Within r2SCAN on HSE06 geometries, the hafnium-vacancy pair (Hf_La–V_La) in hexagonal lanthanum sesquioxide (charge -1, spin 1/2, about C1 symmetry, nucleus: La with 8 O at 2.38 to 2.89 Å, 2.79 Å from the atom with the most spin) (remark: this charge is never the stable one; not fully relaxed; the isotropic part lacks core polarization) is found to have an isotropic ¹³⁹La hyperfine coupling a of -19.2 MHz and an axial ¹³⁹La hyperfine coupling b (A∥ = a + 2b) of -1.29 MHz.